First-principles data

Cr3Ni5 in Cmmm by DFT-r2SCAN → wavelength (dip in reflectance) 670 nm, reflectance (dip in reflectance) 55 %
Sc4NiCu2Ga in R-3m by DFT-r2SCAN → volume 17.0 Å³/atom
FeNi<sub>3</sub>Rh<sub>2</sub> in C2/m by DFT-r2SCAN → magnetic moment 1.17 μB/atom
Ho<sub>3</sub>Ga<sub>2</sub> in I4/mcm by DFT-r2SCAN → volume 24.4 Å³/atom
HoAG (Ho<sub>3</sub>Al<sub>5</sub>O<sub>12</sub>) by DFT-r2SCAN → electrons per atom (filled shells, Ho 5d) 1.2, band centre from the valence band top (filled shells, Ho 5d) -2.43 eV, electrons per atom (filled shells, Al 3p) 0.7, band centre from the valence band top (filled shells, Al 3p) -3.15 eV, electrons per atom (filled shells, O 2p) 5.1, band centre from the valence band top (filled shells, O 2p) -1.93 eV
Sr4MgSi2N6 in Fddd by DFT-r2SCAN → mean Bader basin volume (Sr) 17.7 Å³, mean Bader basin volume (Mg) 6.3 Å³, mean Bader basin volume (Si) 3.4 Å³, mean Bader basin volume (N) 19.4 Å³
Ni<sub>5</sub>Cu in Cmmm by DFT-r2SCAN → formation energy 0.04 eV/atom
CoAgSn<sub>4</sub> in C2/c by DFT-r2SCAN → mean Bader charge (Co) -0.44 e, mean Bader charge (Ag) -0.25 e, mean Bader charge (Sn) 0.17 e
NiTh6Cl15 in Im-3m by r²SCAN+rVV10 → sizes of spin moments (with spin-orbit coupling, Ni) 0.31 μB, net spin moment (with spin-orbit coupling) 0.99 μB per formula unit
FeNi<sub>4</sub>Zn<sub>3</sub> in P4/mmm by DFT-r2SCAN → magnetic moment 0.00 μB/atom
TlAg(CO<sub>3</sub>)<sub>2</sub> in R-3 by DFT-r2SCAN → mean Bader charge (Tl) 1.75 e, mean Bader charge (Ag) 0.79 e, mean Bader charge (C) 2.36 e, mean Bader charge (O) -1.21 e
CaYNi<sub>4</sub> in F-43m by DFT-r2SCAN → reflectance (450 nm) 54 %, reflectance (550 nm) 53 %, reflectance (633 nm) 60 %, reflectance (650 nm) 62 %
Ir2Al8Si in C2/m by DFT-r2SCAN → electrons per atom (filled shells, Ir 5d) 8.2, band centre from the Fermi level (filled shells, Ir 5d) -3.67 eV, electrons per atom (filled shells, Al 3p) 2.1, band centre from the Fermi level (filled shells, Al 3p) -4.54 eV, electrons per atom (filled shells, Si 3p) 2.8, band centre from the Fermi level (filled shells, Si 3p) -4.10 eV
TbCrB<sub>4</sub> in Pbam by DFT-r2SCAN → field gradient Vzz (Cr) 2.42 ×10²¹ V/m², field gradient's asymmetry (Cr) 0.55, quadrupole coupling size (Cr) 8.77 MHz, highest NQR line (Cr) 4.60 MHz
Li<sub>2</sub>NiAl<sub>8</sub> in P4/mmm by DFT-r2SCAN → absorption of a small sphere in water (400 to 700 nm) 9.0 μm²/μm³, absorption of a small sphere in water (700 to 1350 nm) 2.8 μm²/μm³
Pd<sub>5</sub>Pt<sub>2</sub>Cu<sub>4</sub> in C2/m by DFT-r2SCAN → mean Bader basin volume (Pd) 14.9 Å³, mean Bader basin volume (Pt) 17.0 Å³, mean Bader basin volume (Cu) 10.9 Å³
BaAl<sub>2</sub>(P<sub>2</sub>O<sub>7</sub>)<sub>2</sub> in P-1 by DFT-r2SCAN → bulk over shear modulus 1.18, longitudinal sound speed 6.66 km/s, transverse sound speed 4.20 km/s, mean sound speed 4.62 km/s, Debye temperature 590 K, minimum lattice thermal conductivity 1.5 W/(m K)
CaZrBi in P4/nmm by r²SCAN+rVV10 → permittivity at 633 nm (ε1) 2.4, permittivity at 633 nm (ε2) 9.9
Pt<sub>5</sub>AgGe in P4/mmm by DFT-r2SCAN → formation energy -0.16 eV/atom
FeCoNiGa in F-43m by DFT-r2SCAN → permittivity at 633 nm (ε1) -1.2, permittivity at 633 nm (ε2) 17
In2Te3 in C2/m by r²SCAN+rVV10 → elastic constant (C44) 9.8 GPa, elastic constant (C55) 23.1 GPa, elastic constant (C66) 14.2 GPa, elastic constant (C15) -1.9 GPa, elastic constant (C25) 0.7 GPa, elastic constant (C35) 1.3 GPa
C<sub>12</sub>H<sub>8</sub>FeN<sub>10</sub> in C2/m by r²SCAN+rVV10 → calculated band gap 1.59 eV
LaYAu in Amm2 by DFT-r2SCAN → colour CIELAB (L*) 80, colour CIELAB (a*) 0.00, colour CIELAB (b*) 5, colour CIELAB (C*) 5
Y3Ru3Ga8 in Immm by DFT-r2SCAN → wavelength (dip in reflectance) 500 nm, reflectance (dip in reflectance) 45 %
Sr<sub>4</sub>SbP<sub>2</sub> in I-42d by r²SCAN+rVV10 → quadrupole coupling size (Sb) 69.5 MHz, highest NQR line (Sb) 20.9 MHz, field gradient Vzz (P) -2.31 ×10²¹ V/m², field gradient's asymmetry (P) 0.43
ScMg<sub>2</sub>CSb in P4/mmm by DFT-r2SCAN → elastic constant (C11) 172 GPa, elastic constant (C12) 47.7 GPa, elastic constant (C13) 41.1 GPa, elastic constant (C33) 194 GPa, elastic constant (C44) 77.2 GPa, elastic constant (C66) 78.4 GPa
Na<sub>3</sub>PmDy<sub>2</sub>Te<sub>6</sub> in C2/m by r²SCAN+rVV10 → hole mass (along a) 0.38 m_e, hole mass (along b) 0.38 m_e, hole mass (normal to the ab plane) 2.2 m_e
Rb<sub>6</sub>MgS<sub>4</sub> in P6<sub>3</sub>mc by r²SCAN+rVV10 → field gradient Vzz (Mg) 0.048 ×10²¹ V/m², field gradient's asymmetry (Mg) 0.00, quadrupole coupling size (Mg) 0.230 MHz, highest NQR line (Mg) 0.069 MHz
AgMnPaS<sub>4</sub> in Imma by DFT-r2SCAN → nearest neighbours (Ag–S) 2.50 Å, nearest neighbours (Mn–S) 2.56 Å, nearest neighbours (Pa–S) 2.61 Å
SrCr3Ti4O12 in Im-3 by r²SCAN+U → Neel temperature 24 K, mean field temperature 29 K, Curie Weiss temperature 14 K, magnon bandwidth 5.6 meV, fastest magnon speed 0.86 km/s
NaGdTi2O6 in Pmn2_1, #31 by DFT-r2SCAN → electron density of states mass 1.4 m_e, effective density of conduction states at 300 K 4.3e+19 per cm³, distance to the next conduction band of its spin 0.03 eV, distance to the conduction bottom of the other spin 0.02 eV, hole mass 5.2 m_e, hole density of states mass 8.9 m_e
TlSeO<sub>4</sub> in R32 by DFT-r2SCAN → electron mass (in the ab plane) 0.72 m_e, electron mass (along c) 0.89 m_e